Calculations on the Ti-Mn-Ga compound TiMn2Ga5 (space group I4/mmm) with HSE06 hybrid DFT yield a DOS near EF (about ±0.2 eV) of 0.225 states/eV per atom, a spin polarization ratio near the Fermi energy of -35.63 % and a largest local magnetic moment (spin contribution) of 3.509 μ_B.
With r2SCAN meta-GGA, we obtain for a (110)-oriented surface of Ca-La-Pd compound CaLa2Pd (space group Pnma) (d_slab = 9.0 Å) a DOS near EF (about ±0.2 eV) of 1.197 states/eV per atom.
With HSEsol+SOC, we obtain for the (11-20) surface of TaNb2C2 (space group R-3m) (9.4 Å film) a work function of 3.37 eV.
With DFT (PBEsol), we obtain for the (110) surface of RhNiCuZn (space group F-43m) (10.2 Å film) (remark: doubtful: the cells may be in different spin or electronic states, so their differences needn't come from the stated change) a DOS near EF (about ±0.2 eV) of 1.406 states/eV per atom.
With HSE06 hybrid DFT, we obtain for a neutral C vacancy (site 4 of 7) in Hf3Nb3TiC7 (space group Cm) (42-atom cell) a DOS near EF (about ±0.4 eV) of 0.211 states/eV per atom.
With r2SCAN meta-GGA, we obtain for neutral V_C in AmRbCO5 (space group P63/mmc) (relative to the pure elements, supercell of 48 atoms) (remark: doubtful: it includes the strain energy of another functional's geometry) a defect formation energy of 6.29 eV.
Calculations on a (11-20)-oriented surface of tantalum titanium carbide Ta3TiC4 (space group R-3m) (d_slab = 6.2 Å) with optPBE-vdW (remark: doubtful: it includes the strain energy of another functional's geometry) yield a surface energy γ of 3.53 J/m².
Calculations on neutral H_i in lanthanum molybdenum oxide La3MoO6 (space group R-3) (40 atoms/cell) with AM05 (remark: not the ground state) yield a total magnetic moment per cell of 11 μ_B and a largest local magnetic moment (spin contribution) of 2.383 μ_B.
With PBEsol+DMFT, we obtain for Mo substituting for In in InSiTe3 (space group P-31m) (1 in 6) a highest long-lived on-site d-electron moment in the paramagnetic (PM) phase of 2.762 μ_B and a max. d-shell μ_inst of 3.048 μ_B.
Calculations on the Ba-Zn-Ga compound BaZn3Ga (space group I4mm) with DFT (PBEsol) yield a DOS near EF (about ±0.2 eV) of 0.592 states/eV per atom, a GH of 24.69 GPa, an E_VRH of 64.15 GPa, an elastic constant C11 of 104.1 GPa, an elastic constant C12 of 12.58 GPa and an elastic constant C13 of 43.80 GPa.
Calculations on a (010)-oriented surface of Ca-Ni-Cu-Sn compound Ca2NiCuSn4 (space group Amm2) (d_slab = 8.7 Å) with HSE06 hybrid DFT yield a computed energy band gap of 0.00 eV.
Calculations on In_Ge (site 2 of 2) in ordered Sn0.25Ge0.75O2 (space group C2) (1 out of 6) with HSE06 hybrid DFT (remark: doubtful: it includes the strain energy of another functional's geometry) yield an energy of substitution of 4.29 eV.